Computed values

r²SCAN run on ScAsO3 (R3m, No. 160) finished: cell volume per atom = 14.5 Å^3/atom
HSE run on (001)-oriented AuIn3 surface (Pmmn, No. 59), 18.1 Å thick layer finished: computed VBM–CBM gap = 0.00 eV
HSE run on Sc3HfC2Sb2 (P3m1, No. 156), titanium dopant on a scandium site (TiSc) (site 2 of 3), 1 of 12 replaced finished: substitution energy E_sub = 0.36 eV
DD-PBE0 run on NaScPb2O6 (R3, No. 146) finished: computed widest gap in the density of states around EF = 2.213 eV, computed HOMO-LUMO gap = 2.213 eV
HSE run on Fe2Pd6Cu (Fmmm), (010) surface, 10.9 Å film finished: computed VBM–CBM gap = 0.00 eV
r²SCAN run on Hf3Ni2Si2Ge2 (Cm, No. 8) finished: cell volume per atom = 15.4 Å^3/atom
LDA run on InSb3STe5 (Cm, No. 8), ultrathin sheet, 3 ML (remark: doubtful) finished: ionization energy = 5.27 eV
r²SCAN run on SrCa4MgO6 (C2/m) finished: E_f = -3.08 eV/atom
r²SCAN run on LuWO4 (C2/c, No. 15) finished: average bond length from Lu to its 8 closest atoms = 2.318 Å
r²SCAN+rVV10 run on MoVSe4 (Pmma, No. 51), chlorine dopant on a selenium site (Cl_Se) (next to 1 Mo and 2 V), 6.25% Cl-doped finished: near-Fermi-level density of states (DOS, window half-width ≈ 0.4 eV) = 0.312 states/eV per atom, spin polarization around the Fermi energy = -29.36 %, total spin magnetic moment of the cell = 2.536 Bohr magnetons, largest on-site spin moment = 0.848 Bohr magnetons
HSE run on ScInAl2N4 (Pmm2, No. 25), neutral aluminum vacancy (VAl) (site 1 of 2), 32-atom cell, μi = μi(pure element) (remark: doubtful: it includes the strain energy of another functional's geometry) finished: formation energy = 9.06 eV
HSE run on (110)-oriented TaCoNiAl surface (F-43m, No. 216), 4.2 Å thick layer finished: WF = 4.69 eV
r²SCAN run on MnFeAu4Pd3 (Cm) finished: computed VBM–CBM gap = 0.00 eV
r²SCAN run on (010)-oriented PdAu2Sn4 surface (C2/m, No. 12), 8.3 Å thick layer finished: surface formation energy = 0.83 J m-2
r²SCAN run on Ca3Cu2 (P4/mbm, No. 127), sodium dopant on a calcium site (NaCa) (6-fold site), 1 of 18 replaced finished: near-Fermi-level density of states (DOS, window half-width ≈ 0.4 eV) = 0.626 states/eV per atom
HSE run on scrutinyite (lead(IV) oxide) finished: computed widest gap in the density of states around EF = 0.403 eV, computed HOMO-LUMO gap = 0.403 eV [measured: PbO2 (β, P42/mnm): optical gap = 1.7 eV]